Calculated properties

| crystal | symmetry | system | functional | remark | result | measured |
|---|---|---|---|---|---|---|
| InGaP2 | P3m1 | - | PBE0@PBE | - | computed band-gap energy 2.2 eV | Ga0.5In0.5P (alloy, F-43m): band gap 1.9 eV (298 K, direct, disordered, lattice-matched to GaAs, spectroscopic ellipsometry) |
| Cr₅Ga₉Y₂ | No. 139 | - | PBE | - | formation energy from the elements -0.2 eV atom⁻¹ | - |
| La₃Tl | No. 221 | - | SevenNet-l3i5 (machine-learned potential) | - | formation energy from the elements -0.3 eV atom⁻¹ | - |
| InScAsI | P-6m2 | at 3 GPa | r2SCAN+rVV10 | - | computed band-gap energy 0.0 eV | - |
| KCd4P3 | R-3m | +3% biaxial strain in the (0001) plane, other dimensions held | HSEsol | - | computed minimum direct band gap 0.252 eV | - |
| Ge₂N₄Si | No. 6 | - | MACE-MPA-0 (machine-learned potential) | - | volume per atom 12 Å³ per atom | - |
| MnTe | P63/mmc | +3.6% biaxial strain in the (0001) plane | TPSS | - | net magnetization 0.0 μB/atom | - |
| BAlP2 | P3m1 | - | PBEsol | doubtful: the gap is so narrow that the bands may be inverted | directionally averaged hole effective mass (harmonic mean) 0.410 m0 | - |
| B₂CrO₆Sc | No. 148 | - | PBE+U | - | cell parameter a 4.721 Å; lattice constant c 15.06 Å | - |
| Al₂GaSb₃ | No. 9 | - | PBEsol | - | computed minimum direct band gap 0.894 eV | - |
| MnS | Cmc21 | -1.5% uniaxial strain along [100] | PBEsol | - | net magnetization 0.0 μB/atom | - |
| silicon-XII | - | biaxially strained by +1% in the (0001) plane | SCC-DFTB (tight binding) | - | E_strain 2.335 meV atom⁻¹; half-trace of the in-plane stress tensor (compression negative) 2.037 GPa | - |